Calculated properties

Formula	Symmetry	System	Method	Remark	Result
In-Ga-Zn oxide (amorphous, 2:3:1 metal atomic ratio)	-	O atom (bonded to 2 In and 2 Ga; 3.00 Å from the defect) at interstitial H (charge -1; as H on metal; nearest metals In at 1.7 Å, In at 3.0 Å, Ga at 3.1 Å, Ga at 3.3 Å and Ga at 3.6 Å)	HSE06 on r²SCAN geometries	such values missed their lab check; a learned potential made the glass; usually not the lowest form at this charge	¹⁷O C_Q -3.33 MHz
gas-phase dissociative ionization e⁻ + Mo(NCMe)2 → Mo(NCMe)⁺ (rearranged) + MeCN + 2 e⁻	-	NCMe: acetonitrile	B2GP-PLYP-D3(BJ)//ωB97X-D3(BJ)	not checked against measurements	thermochemical onset at 0 K 7.46 eV
V_O near the a-HfO2/1L-WS2 interface	-	6.1 Å inside amorphous HfO2 from interface 2, site coordinated by 3 Hf, Fermi level at the valence band maximum of single-layer WS2, relative to O2 molecules	r²SCAN+rVV10	one site in one model; not checked against measurements	E_form(q = +1) 4.23 eV; E_form(q = 0) 6.61 eV
SiGe (space group F-43m) doped with 7.3×10²⁰ cm⁻³ Zn occupying 3.12% of the Si sublattice	-	ordered alloy, periodically repeated neutral dopants, lattice constants fixed at the undoped r2SCAN values, no SOC	TASK on r²SCAN geometries	not checked against measurements; the band is ill-defined at some k-points; the Fermi level is uncertain	energy difference between the valence band edge and the Fermi level (Ev − EF) 0.433 eV; Fermi level position below the conduction band minimum 1.350 eV
net deposition reaction ZrCl4 (g) + 8 SiH3Cl (g) -> ZrSi2 (s) + 6 SiCl2 (g) + 12 H2 (g)	-	-	r²SCAN+rVV10//rev-vdW-DF2	this method missed its lab check, putting depositions too far uphill	reaction energy without zero-point or thermal corrections 10.23 eV; reaction free energy ΔG(T = 200 °C, pi = 1 bar for each gas) 4.40 eV; reaction free energy ΔG(T = 300 °C, pi = 1 bar for each gas) 3.33 eV; reaction free energy ΔG(T = 400 °C, pi = 1 bar for each gas) 2.24 eV
the reaction MoOF4* → MoOF3* + F* on Mo(110) precovered with 10.7 F per nm²	-	1.12 nm² cell	harmonic transition-state theory on r²SCAN+rVV10//rev-vdW-DF2	the same calculation in rev-vdW-DF2 missed its lab check on clean surfaces' barriers; the layer has a lower arrangement that the search missed; the layer rearranges into a higher form than its reference, and a lower one may exist; may be too fast, as any rise to the separated fragments isn't counted	log₁₀ of the reaction probability per gas-surface collision at 300 °C, without blocking by the layer 0.0
low-k organosilicate glass (SiCOH) with a 1:3 CH3:Si ratio (Si30C10O55H30 supercell)	-	reaction Si-O + CH3OH → Si-OCH3 + H-O of one molecule with one Si-O bond, scission of a representative 1.62 Å bond, with 4 O around the attacked silicon and 2 Si subtending 136° at the leaving oxygen	PBE0-D3(BJ) on r²SCAN+rVV10 geometries	barely checked against measurements; the glass is a bond-switching model; probably about 0.2 eV too low, to judge by coupled cluster on molecules; the highest of 2 saddles	barrier height ΔE‡ relative to the infinitely separated molecule and glass 1.60 eV; activation energy Ea from the lowest-energy pre-reaction state at the bond 1.54 eV
the reaction Ir(cyclo[CH2CH2CHCHCH2CHCHCH])(Cp)* → Ir(Cp)* + cyclo[CH2CH2CHCHCH2CHCHCH]* on Ir(100)	-	-	rev-vdW-DF2	a much lower path may exist; an earlier saddle may be higher	Ir-C separation at the saddle point for the dissociating bond 3.29 Å; TS imaginary mode frequency with a frozen slab (absolute value) 41 1/cm; Bader charge on the adsorbate in the transition state (net) -0.20 e; change in forward activation energy on including zero-point energy 0.02 eV
bixbyite indium(III) oxide	-	Zn–Zn complex (Zn_In–Zn_In), charge -1, spin 1/2, on the In site with 6 O at a mean 2.18 Å and the In site with 6 O at a mean 2.19 Å, about C1 symmetry, nucleus: In with 6 O at 2.14 to 2.21 Å, 3.97 Å from the atom with the most spin	r²SCAN on HSE06 geometries	this charge is never the stable one	CQ(¹¹⁵In) 156 MHz; net unpaired spin inside the atomic Voronoi polyhedron 0.000 electrons
fivefold-coordinated site on GaF3(01-12)	-	ligand transfer F* + AlH(CH3)2 → H* + AlF(CH3)2, which hands H to a top Ga atom (originally bonded to 5 F), in-plane supercell area: 2.01 nm2	rev-vdW-DF2//r²SCAN+rVV10	r2SCAN+rVV10 missed its lab check on barriers; a barrierless path may exist; a higher saddle may lie on the way; a lower path may exist; the saddle covers only a later part of the step; the saddle covers only part of the step; the saddle may be that of another motion	reverse barrier height referenced to the adsorbed products 0.41 eV
the reaction CHCC* → CCC* + H* on Al/Cu-terminated θ-CuAl2(101)	-	-	RPBE//rev-vdW-DF2	the surface itself rearranges	energy barrier for the surface reaction from the adsorbed initial state 1.72 eV
Br/Al(100) with 0.8 Br atoms nm⁻² adsorbed on the originally clean surface	-	in-plane supercell area: 1.27 nm2	r²SCAN+rVV10	this method missed its lab check on level shifts	Φ 4.46 eV; work function change upon surface modification 0.04 eV
monoclinic zirconium dioxide	P21/c	Ni at the Zr position (Ni_Zr), charge +1, spin 1/2, about C1 symmetry, nucleus: Ni with 6 O at 1.84 to 2.05 Å, part of the defect, 1.93 Å from the atom with the most spin	DD-PBE0 on HSE06 geometries	a lower, rearranged state exists	net unpaired spin inside the atomic Voronoi polyhedron -0.034 electrons
a-GaZnO (Ga:Zn = 5:1)	-	O atom (bonded to 3 Ga; 3.04 Å from the defect) at interstitial H (charge -1; as H on metal; nearest metals Ga at 1.6 Å, Ga at 2.6 Å, Ga at 2.7 Å, Ga at 2.8 Å and Zn at 2.9 Å)	r2SCAN	such values missed their lab check; a learned potential made the glass; usually not the lowest form at this charge	¹⁷O C_Q 6.10 MHz; quadrupolar asymmetry parameter ηQ 0.12
monoclinic hafnia	-	H–vacancy complex (H_i–V_O), oxygen site having 3 hafnium neighbours, mean distance 2.08 Å, excess of spin-up over spin-down worth 1 μB at charge 0 and 0 μB at charge -1, charge -1 relaxed to a metastable form	DD-r²SCAN	one charge is never the lowest (negative U)	ΔQ (0/-1) 4.91 amu^½ Å; maximum ionic displacement between the 0 and -1 charge states 1.56 Å
β-Si3N4(0001) with 6.0 NH2 and 6.0 NH per nm²	-	Cl atom (in a molecule with no bond to the surface; bonded to Cl; accepting an H bond from N) of intact adsorbed Cl2, coverage 0.67 per nm²	PBEsol ΔSCF on r²SCAN+rVV10 geometries	not checked against measurements; less sure, as electrons probably drifted into a level that the hole pulls down; a charge-transfer final state, so the main line may lie higher	BE(Cl 2p3/2) − BE(Cl 2p3/2, Cl bonded to Cl in Cl2 gas) -4.41 eV
gas-phase protolysis TaH3Cp2 + HBr → TaH2Cp2Br + H2	-	-	r²SCAN-D4//ωB97X-D3(BJ)	the same calculation in ωB97M-V missed its lab check on transition metals' reaction enthalpies	ΔH_rxn at 298 K -89.0 kJ/mol
4H-silicon carbide	-	vanadium at the Si position, 4H polytype, charge -1, spin 1, on the quasi-cubic site of Si, about C3v symmetry, nucleus: Si with 4 C at 1.84 to 1.90 Å, 3.09 Å from the atom with the most spin, mean of 6 alike	DD-PBE0 on HSE06 geometries	the isotropic part lacks core polarization	²⁹Si Fermi contact term -17.2 MHz; silicon-29 dipolar hyperfine coupling constant (A∥ − A_iso)/2 -0.94 MHz
amorphous In-Ga-Zn oxide (In:Ga:Zn = 10:1:1)	-	O atom (bonded to 4 In; 3.24 Å from the defect) at an O vacancy holding two H (charge 0; as two H on metals; the missing O was bonded to 3 In and 1 Ga; nearest metals Ga at 1.8 Å, In at 2.3 Å, In at 2.4 Å, In at 2.5 Å and In at 3.6 Å)	HSE06 on r²SCAN geometries	such values missed their lab check; a learned potential made the glass; includes a lasting rearrangement of the glass; the sign means little, as η is near 1	¹⁷O C_Q -2.78 MHz
AlH2F* → AlH2* + F* on the Al-terminated D0₂₃ ZrAl3(110) surface	-	-	optB88-vdW//rev-vdW-DF2	the same calculation in rev-vdW-DF2 missed its lab check	energy barrier for the surface reaction from the adsorbed initial state 0.52 eV; ETS − E(gas-phase reactant) -1.48 eV
ruthenium (Ru)	P63/mmc	random substitution of ruthenium by tungsten, defect-to-lattice-site ratio 6.2:100, frozen ions, orientationally averaged	PBEsol + Kubo-Greenwood	-	residual electrical resistivity 9.4 μΩ·cm; ρ_res/c (c = defect concentration) 1.5 μΩ cm per % of sites
Al(CH3)2 adsorbed on the Al/Ni-terminated (110) surface of NiAl precovered with 3.0 Me-amd per nm²	-	1.64 nm² cell, Me-amd: N,N'-dimethylacetamidinate	optB88-vdW//rev-vdW-DF2	the same calculation in rev-vdW-DF2 missed its lab check on clean surfaces; the clean surface's cell may differ in width	adsorption energy relative to that on the clean surface (positive = destabilized) 0.37 eV
amorphous SiO2 with a surface OH density of 4.1 nm⁻²	-	band of the Si-O stretch of OH bonded to Si (the higher in wavenumber of 2 such; 2 modes per cell) at the reacting site after the step O-H* + SiMe3(NMe2) → O-SiMe2(NMe2)* + CH4, slab model with a cell area of 1.5 nm²	PBEsol	not checked against measurements; one small patch, and a learned potential made the glass; the product may have lower forms; rough, from few k-points	in-plane IR intensity per cell (x + y) 290 km/mol
a-InZnO (In:Zn = 1:1)	-	O atom (bonded to 2 In and 1 Zn; to 3 In and 1 Zn without the defect; 3.70 Å from the defect) at an O vacancy with one H 3.6 Å away (charge -1; as H on metal; the missing O was bonded to 1 In and 3 Zn; the metals nearest to the vacant site are In at 2.0 Å, Zn at 2.1 Å, In at 2.4 Å, In at 2.6 Å and Zn at 3.1 Å)	r2SCAN	not checked against measurements; a learned potential made the glass; it may ionize in a larger cell; metals trap two of the electrons, and in HSE06 such forms are almost never as stable as charge +1; without the cell's charged background, about 0.2 eV higher per unit of positive charge; with the core hole its sign may differ	initial-state O 1s core-level shift (CLS) from the mean O binding energy in the defect-free film 0.04 eV; initial-state O 1s core-level shift (CLS) from the same atom's binding energy in the pristine structure -0.16 eV